First-principles data

According to r2SCAN+rVV10, the reaction H2S(g) → SH* + H* (dissociative adsorption) at the two atoms of one dimer (bare Si and bare Si) on clean Si(001)-(2×1) (2.36 nm² cell) has a r(S-Si), bond formed, in the product geometry of 2.15 Å and a r(H-Si), bond formed, in the product geometry of 1.49 Å.